Simulation summary

We ran r²SCAN+rVV10 on C18H15Cl3CoN2 (space group P-1) and found that its nearest neighbours (N–H) is 1.02 Å, its nearest neighbours (H–C) is 1.08 Å, its nearest neighbours (N–C) is 1.33 Å, its nearest neighbours (C–C) is 1.37 Å, its nearest neighbours (N–Co) is 2.02 Å and its nearest neighbours (Co–Cl) is 2.23 Å. When LaMg2Rh2 (space group P4/mbm) is calculated with DFT-r2SCAN, the elastic constant (C11) is 123 GPa, the elastic constant (C12) is 118 GPa, the elastic constant (C13) is 51.8 GPa, the elastic constant (C33) is 135 GPa, the elastic constant (C44) is 35.3 GPa and the elastic constant (C66) is 45.6 GPa.